First-principles data

monoclinic AuNa5Se12 (#4); r2SCAN+rVV10 shifted to the HSE06 gap; 589 nm refractive index for polarization 29° off the c-axis 2.20; index of refraction along b at a wavelength of 589 nm 2.89; 589 nm refractive index along an indicatrix axis inclined at 12° to a 3.05
rhombohedral ZrSrN2 (#166); r2SCAN meta-GGA; elastic tensor component C11 326 GPa; elastic tensor component C12 84.9 GPa; elastic tensor component C13 72.3 GPa; elastic tensor component C33 350 GPa; elastic tensor component C44 105 GPa; elastic tensor component C14 9.6 GPa
orthorhombic Y2W3O12 (Pbcn); r2SCAN meta-GGA; elastic tensor component C44 26.6 GPa; elastic tensor component C55 11.5 GPa; elastic tensor component C66 12.7 GPa
monoclinic C8H12CuN4O6V2 (#14); r2SCAN+rVV10; μ_0M_s 0.036 T
rhombohedral TlCs2SbF6 (#146); r2SCAN meta-GGA; basal-plane hole effective mass 1.4 m0; c-axis hole mass mh,c 1.7 m0
monoclinic Sr4Ge5Si2 (#10); r2SCAN meta-GGA; unscreened plasma frequency 3.00 eV; root-mean-square Fermi velocity 4.38 ×10⁵ m/s; ρ·λ 26.9 ×10⁻¹⁶ Ω m²; minimum plasma frequency 2.67 eV; largest principal plasma frequency 3.45 eV; ρλ product along the best axis 21.7 ×10⁻¹⁶ Ω m²
triclinic Au2SeBr3 (#2); r2SCAN+rVV10; electron m* at 10° relative to [011] 0.23 m0; electron m* at 15° relative to [1−11] 0.90 m0; electron m* at 9° relative to [110] 9.9 m0
triclinic C13H22SSi2 (#2); r2SCAN+rVV10; m* of holes at 6° from the a-axis 4.7 m0; hole effective mass mh* at 5° from [001] 10 m0
Ba3Pd2Ga9 (Immm); r2SCAN meta-GGA; electric field gradient Vzz at Pd 4.96 ×10²¹ V/m²; Pd quadrupolar asymmetry parameter ηQ 0.17; modulus of the palladium nuclear quadrupole coupling e²Qq/h 79.2 MHz; Pd NQR frequency ν_NQR (highest line) 23.6 MHz
rhombohedral Zn15Pd2Mg2 (#166); r2SCAN meta-GGA; unscreened free-electron (Drude) plasma energy 4.64 eV; lowest bulk plasmon energy 12.13 eV; −ε′/ε″ (633 nm) 0.82; fraction of incident sunlight absorbed by an opaque specimen 24 %; visible light transmittance of a 10 nm film 15 %; width of the energy range where the principal components of Re ε differ in sign 0.00 eV
Co3O5F (P2/m); HSE06 hybrid DFT; computed lowest direct bandgap 0.58 eV
monoclinic strontium metaphosphate (SrP2O6) (#4); HSE06 hybrid DFT; computed lowest direct bandgap 7.70 eV; computed band gap with SOC 7.67 eV; vs experimental value: SrP2O6 (amorphous): optical gap = 6.8 eV (metaphosphate glass, thin sample, edge at 180 nm, VUV transmission edge)
monoclinic PaCsOBr4 (#12); r2SCAN+rVV10; electric field gradient Vzz at O 1.22 ×10²¹ V/m²; O quadrupolar asymmetry parameter ηQ 0.23; modulus of the oxygen nuclear quadrupole coupling e²Qq/h 0.757 MHz; O NQR frequency ν_NQR (highest line) 0.225 MHz
BiPdTeO6 (P-31c); r2SCAN meta-GGA; number of electrons in occupied 5s states per Te atom 0.7; occupied Te 5s band centre relative to the VBM -10.86 eV; number of electrons in occupied 5p states per Te atom 1.3; occupied Te 5p band centre relative to the VBM -6.86 eV; number of electrons in occupied 2p states per O atom 5.0; occupied O 2p band centre relative to the VBM -4.18 eV
Mn5Ga (Cmmm); r2SCAN meta-GGA; maximum sphere-projected spin moment 3.83 μB
monoclinic CuTlKBr4 (#11); r2SCAN+rVV10; distance to the convex hull 34 meV per atom; energy of cohesion 2.89 eV per atom; density 4.87 g/cm3; energy of formation including the spin-orbit interaction -0.961 eV per atom
Ca2Pt4ZnAl3 (P-4m2); r2SCAN meta-GGA; mean atomic volume 18 Å^3/atom
rhombohedral SrGeF (#166); r2SCAN meta-GGA; computed lowest direct bandgap 0.73 eV
In3GeO6 (Cmc21); r2SCAN meta-GGA; modulus of rigidity 45.6 GPa; Young's modulus of elasticity 124 GPa; negative ratio of transverse to axial strain 0.36; density 6.58 g/cm3; hydrostatic bulk modulus 143 GPa; universal anisotropy index A^U 0.41
trigonal ZrNa2Br6 (#162); HSE06 hybrid DFT; computed lowest direct bandgap 3.88 eV; computed band gap with SOC 3.73 eV; computed minimum vertical band gap in the presence of SOC 3.76 eV
Y6RuBr10 (P-1); r2SCAN+rVV10; avg. Bader vol. (Y) 16.3 Å3; avg. Bader vol. (Ru) 36.2 Å3; avg. Bader vol. (Br) 38.4 Å3
monoclinic Co4B3 (#15); r2SCAN meta-GGA; K0 261 GPa
monoclinic ZnCs4S3 (#14); r2SCAN+rVV10; distance to the convex hull 6 meV per atom; energy of cohesion 3.03 eV per atom; density 3.80 g/cm3
tetragonal Ga7AuLa2 (#99); r2SCAN meta-GGA; density of states at the Fermi level with spin-orbit coupling 0.27 per eV per atom